formula; symmetry; experiment; functional; result
rhombohedral GaSb(BO3)2; R-3, #148; -; rev-vdW-DF2; "density 4.90 g/cm^3; energy relative to competing phases 50 meV/atom"
monoclinic Ca2OCl2; C2/c, #15; -; r²SCAN; "density 2.55 g/cm^3; crystal binding energy relative to isolated atoms 4.84 eV per atom"
hexagonal Ti2GaB2; P-6m2, #187; -; GGA-PBEsol; "density 5.33 g/cm^3; energy relative to competing phases 14 meV/atom; density of states at the Fermi level 0.31 per eV per atom"
orthorhombic Mg2PbN; Cmcm, #63; -; r²SCAN; "density 6.05 g/cm^3; energy relative to competing phases 94 meV/atom; crystal binding energy relative to isolated atoms 3.27 eV per atom; density of states at the Fermi level 0.18 per eV per atom"
cubic BaPbO3; Pm-3m; density 8.3 g/cm³ (perovskite); r²SCAN; "density 8.23 g/cm^3; energy relative to competing phases 20 meV/atom; crystal binding energy relative to isolated atoms 4.54 eV per atom; density of states at the Fermi level 0.10 per eV per atom"
monoclinic wolframite-type CuWO4; -; CuWO4 (P-1): density 7.5 g/cm³ (298 K); r²SCAN+U; "density 7.90 g/cm^3; energy relative to competing phases 11 meV/atom"
orthorhombic TaMoCN; Pmm2, #25; -; r²SCAN; "density 11.88 g/cm^3; energy relative to competing phases 23 meV/atom; crystal binding energy relative to isolated atoms 7.23 eV per atom; density of states at the Fermi level 0.08 per eV per atom"
ZnGaPS; R3m; -; r²SCAN; "density 4.12 g/cm^3; energy relative to competing phases 25 meV/atom; crystal binding energy relative to isolated atoms 3.39 eV per atom"